Computed values

HSE06 predicts that GaRu2Mn (space group R-3m) (-1.5% (10-10) biaxial strain) has a magnetic moment per atom of 0.00 μB per atom. PBEsol predicts that Ni7Fe2 (space group P-62m) (-1.2% (10-10) biaxial strain) has a magnetic moment per atom of 1.04 μB per atom. MGGAC predicts that YFeCd5 (space group P4/mmm) (remark: not the ground state) has a magnetic moment per atom of 0.00 μB per atom. DD-r2SCANH predicts that MoRb2OCl5 (space group I4mm) (+2% (110) biaxial strain) has a magnetic moment per atom of 0.11 μB per atom.